First-principles data

When La4IrGa3 [Pmm2] is calculated with r2SCAN, the electric field gradient Vzz at Ir is -25.9 ×10²¹ V/m², the Ir-site field-gradient asymmetry parameter is 0.07, the Ir NQCC (absolute value) is 511 MHz and the highest ν_NQR(Ir) is 256 MHz.

When a random solid solution of SnSe1−xTex (x = 0.25) [Pnma] is calculated with HSE06, the theoretical band gap bowing parameter is 0.16 eV.

When Fr2PdPo2 [Immm] is calculated with r2SCAN+rVV10 shifted to the HSE06 gap, the index of refraction n for 589 nm light is 2.86.

We ran r2SCAN with HSE06 band edges on Al on Ge's site in MgGeN2 [I-42d] (in equilibrium with the phases into which the crystal would decompose) (remark: further charges may be stable) and found that its formation energy with the Fermi level at midgap is 0.93 eV.

We ran r2SCAN+rVV10 on the Mössbauer hyperfine parameters of 197Au in Y4AuBiSe2 [P2/m] and found that its quadrupole splitting (QS) at the Au site is -3.77 mm/s, its electric field gradient Vzz at Au is -35.4 ×10²¹ V/m² and its Au-site field-gradient asymmetry parameter is 0.16.

We ran r2SCAN with spin–orbit coupling on Sc2Fe5AlB2 [P4/mbm] and found that its magnetic anisotropy constant K is 1.53 MJ/m³, its MCA energy is 0.23 meV per magnetic atom, its magnetocrystalline anisotropy field μ₀H_A is 5.2 T, its hardness parameter κ is 1.86 and its upper limit of the energy product is 111 kJ/m³.

We ran r2SCAN on Sc2Ga [P6_3/mmc] and found that its Curie temperature is 179 K.

We ran r2SCAN+rVV10 with HSE06 band edges on a PbI2/Sb2Te3 van der Waals heterostructure and found that its CBO (top layer − the bottom layer) is 0.116 eV.